Simulation summary

| compound | space group | measured | method | result |
|---|---|---|---|---|
| trigonal InAgNaCl6 | P312, trigonal | - | r²SCAN+rVV10 | magnetisation 0.053 T; spin polarisation at Fermi level -100 % |
| orthorhombic IrRh2Fe2Y2B4 | Fmmm, orthorhombic | - | DFT-r2SCAN | volume 12.6 Å³/atom |
| monoclinic MoAgKBr6 | C2/c, monoclinic | - | r²SCAN+U+rVV10 | formation energy -0.90 eV/atom |
| cubic GeTe | Fm-3m, cubic | GeTe (R3m): hole mass = 0.3 m_e (2e+20 carriers per cm³, density-of-states) | HSE06+SOC | electron density of states mass 0.29 m_e; effective density of conduction states at 300 K 4e+18 per cm³; hole mass 0.038 m_e; hole density of states mass 0.16 m_e; effective density of valence states at 300 K 1.7e+18 per cm³ |
| monoclinic Pd2Ni2Ti2ZrAs4 | Pm, monoclinic | - | DFT-r2SCAN | states at the Fermi level 0.24 per eV per atom |
| C22H22CuN8O4 | P-1 | - | r²SCAN+rVV10 | theoretical band gap 1.90 eV |
| monoclinic C9H14Cl2OTi | P21, monoclinic | - | DFT-HSE06 | theoretical least direct gap 3.99 eV; theoretical band gap with spin-orbit coupling 3.93 eV |
| hexagonal Pt2Si | P-62m, hexagonal | - | DFT-r2SCAN | interband ε2 (3 eV) 14; interband ε2 (5 eV) 9.0 |